Simulation summary

Crystal & System & Method & Remark & Result \\
\hline
Si-C bond oxidation of SiF$_3$-CH$_2$SiH$_3$ (cluster model for SiC or SiCO) by aqueous H$_2$SO$_5$ & 3 extra explicit H2O, preassociated etchant at 1 mol/L, multistep oxidation & LC-ωPBE-D3(BJ)/SMD//B3LYP-D4 & this method missed its lab check; the change with temperature is unreliable; B3LYP-D4 and ωB97M-V disagree, so the saddle may be misplaced & log10 of the Eyring rate constant per bond (s⁻¹) at 80 °C and 1 M preassociated etchant -13.5; log10 of the Eyring rate constant per bond (s⁻¹) at 130 °C and 1 M preassociated etchant -11.5 \\
HF-containing peracetic acid (aq) oxidation of the Si-Ge bond of SiH(GeH$_3$)(OH)-GeH$_3$ (SiGe cluster model) & 3 extra explicit H2O, preassociated etchant at 1 mol/L, multistep oxidation & LC-ωPBE-D3(BJ)/SMD//B3LYP-D4 & this method missed its lab check; the change with temperature is unreliable; ωB97M-V's barriers for Ge and SiGe are far above those from measured etch rates & log10 of the Eyring rate constant per bond (s⁻¹) at 80 °C and 1 M preassociated etchant -2.9 \\
HF-containing peracetic acid (aq) oxidation of the Si-Ge bond of Si(GeH$_3$)$_2$(OH)-GeH$_3$ (SiGe cluster model) & 3 extra explicit H2O, preassociated etchant at 1 mol/L, multistep oxidation & r2SCAN-D4/SMD//B3LYP-D4 & this method missed its lab check; the change with temperature is unreliable; ωB97M-V's barriers for Ge and SiGe are far above those from measured etch rates & log10 of the Eyring rate constant per bond (s⁻¹) at 80 °C and 1 M preassociated etchant 1.5 \\
Ge-Ge bond cleavage by F⁻ in the germanium cluster model Ge(GeH$_3$)(OH)$_2$-GeH$_3$ in water & no added explicit water, 1 mol L⁻¹ etchant, associative reaction path & PBE0-D3(BJ)/SMD//B3LYP-D4 & this method missed its lab check; the change with temperature is unreliable; with so few waters the barrier may be far off; ωB97M-V's barriers for Ge and SiGe are far above those from measured etch rates & log10 of the per-bond transition state theory rate in s⁻¹ at 80 °C in 1 M etchant 2.6 \\
hydrolytic Si–N scission by the acid H$_3$O⁺(aq) in a SiF$_3$-NHSiH$_3$ cluster representing silicon nitride & associative attack at 1 molar etchant, with 2 more water molecules included explicitly & ωB97M-V/C-PCM//B3LYP-D4 & this method missed its lab check; the change with temperature is unreliable; ωB97M-V's Si-N barriers are far below those from measured etch rates & log10 of the per-bond transition state theory rate in s⁻¹ at 80 °C in 1 M etchant 2.1; log10 of the per-bond transition state theory rate in s⁻¹ at 160 °C in 1 M etchant 2.5 \\
aqueous Ge–H bond cleavage in GeH$_3$-H by H2O with the assistance of NH$_3$ & 3 extra explicit H2O, [etchant] = 1 M, direct route, no adduct & ωB97M-V/C-PCM//B3LYP-D4 & this method missed its lab check; the change with temperature is unreliable; ωB97M-V's barriers for Ge and SiGe are far above those from measured etch rates & log10 of the per-bond transition state theory rate in s⁻¹ at 80 °C in 1 M etchant -10.9 \\
the aqueous cleavage of the Hf-O bond of Hf(OH)3-OZr(OH)3 (a cluster model of doped or mixed HfO2) by H2O2 (keeping its O-O bond) & 3 further explicit waters, etchant at 1 mol/L, a path on which the metal first binds the new group & PBE0-D3(BJ)/SMD//B3LYP-D4 & this method missed its lab check; the change with temperature is unreliable; the metal has fewer neighbors than in many solids, so may react far more easily than its film; the metal may hold too few waters; ωB97M-V's barriers on metals are below measured ones; forms with a further bridge, which can be much lower, were left out & log10 of the per-bond transition state theory rate in s⁻¹ at 80 °C in 1 M etchant 5.7 \\